DFT results

compound	symmetry	method	remark	result
C15 LaPt2	Fd-3m	r2SCAN	-	electron-phonon resistivity at 300 K 27.9 micro-ohm cm
LiCaAcN2	P3m1	r2SCAN, of the electrons alone, at long wavelengths	-	birefringence magnitude 0.123; refractive index (RI) 2.499
Ca(OH)I	C2/m	r2SCAN+rVV10	-	dn_avg/dP 17.46 10⁻³ per GPa; largest stress-optical coefficient 16.77 per TPa; maximum acousto-optical figure of merit n⁶p²/(ρv³) for longitudinal sound waves 13.4 10⁻¹⁵ s³/kg
ReKP2	P63/mmc	r2SCAN+rVV10 with independent particles and G0W0's gap, where absorption reaches 1 per μm	by direct transitions alone, 0.09 eV above the indirect gap	photon energy at α = 1 × 10⁴ cm⁻¹ 1.14 eV
Zr4Hf4N	P-3m1	r2SCAN	-	theoretical VBM–CBM gap 0.00 eV
NbSm3O7	Ama2	r2SCAN	-	εs 37.0
Cd2Li2GePo5	C2	HSE06	-	cell volume per atom 35.1 Å3/atom
Zn3Rb2Te4	C222	r2SCAN, of the electrons alone	-	birefringence magnitude 0.249; refractive index (RI) 2.426